First-principles data

At the RPBE on r²SCAN geometries level, Sn on Hf's site at the I2 stacking fault on (0001) in Hf [P63/mmc] (remark: not checked against measurements) shows a segregation energy at the site closest to the fault plane (negative = bound) of -0.416 eV. At the HSE06 on r²SCAN geometries (VASP) level, Zn_In at the (111) intrinsic stacking fault in InSb (indium antimonide) [No. 216] (net charge -1 e) (remark: not checked against measurements; uncertain by about 0.005 eV from the potential step across the fault) shows a dopant segregation energy at the site closest to the fault plane, taken from the side of the polar fault with the lower dopant energy, negative values meaning segregation is favored of 0.031 eV and a minimum segregation energy over sites near the planar fault, for the side of the polar fault on which the defect has the lower energy, negative if bound to the fault of 0.014 eV. At the r2SCAN level, Ge on Pt's site at the intrinsic stacking fault on (111) in Pt [Fm-3m] (remark: not checked against measurements; a lower structure may be missing; may be too low, as whole planes slid) shows a segregation energy at the site closest to the fault plane (negative = bound) of -0.820 eV. According to RPBE on rescaled r²SCAN geometries (VASP), Ga_Ru at the (111) intrinsic stacking fault in Ru (ruthenium) [No. 225] (remark: not checked against measurements; the reference site may not be converged) has a segregation energy at the site closest to the fault plane (negative = bound) of 0.394 eV and an E_seg at the most stable site near the fault, negative for binding of -0.070 eV. According to HSE06 on r²SCAN geometries (VASP), Sn_Ga at the (111) intrinsic stacking fault in GaAs (gallium arsenide) [No. 216] (net charge +1 e) (remark: not checked against measurements; uncertain by about 0.005 eV from the potential step across the fault) has a dopant segregation energy at the site closest to the fault plane, taken from the side of the polar fault with the lower dopant energy, negative values meaning segregation is favored of -0.032 eV. According to HSE06 on r²SCAN geometries, Sn_C at the (111) CTB in C (carbon) [No. 227] (net charge 0 e) (remark: not checked against measurements) has a segregation energy at the site closest to the fault plane (negative = bound) of -0.466 eV. At the HSE06 on r²SCAN geometries level, Sn_Si at a single Shockley stacking fault (1SSF) of type (4,2) on (0001) in SiC (silicon carbide) [No. 186] (6H, Zhdanov sequence towards the Si face, q = 0) (remark: not checked against measurements) shows a segregation energy at the site closest to the fault plane (negative = bound) of 0.043 eV and an E_seg at the most stable site near the fault, negative for binding of 0.000 eV. According to PBEsol on rescaled r²SCAN geometries (VASP), Ti_Ge at the (111) intrinsic stacking fault in Ge (germanium) [No. 227] (net charge 0 e) (remark: not checked against measurements) has a segregation energy at the site closest to the fault plane (negative = bound) of -0.201 eV.